DFT results

## HgTe (F-43m), under an applied pressure of 8 GPa
r2SCAN meta-GGA results
a-axis lattice constant: 6.278 Å
calculated density: 8.810 g/cc
average nearest-neighbour interatomic distance: 2.718 Å
minimum first-shell coordination distance d_min of Hg: 2.718 Å
distance from Hg to its farthest first-shell neighbor: 2.718 Å
relative change in volume ΔV/V0: -13.06 %
experimental value: HgTe (F-43m) at ambient pressure: density 8.17 g/cm³; HgTe (zincblende, F-43m) at ambient pressure: a = 6.456 Å (300 K)

## TiSiC2 (P3m1), +0.75% uniaxial strain along [11-20]
r2SCAN meta-GGA results
a-axis lattice constant: 3.240 Å
c: 5.126 Å
calculated density: 3.547 g/cc
average nearest-neighbour interatomic distance: 1.915 Å
minimum first-shell coordination distance d_min of Ti: 1.974 Å
distance from Ti to its farthest first-shell neighbor: 2.116 Å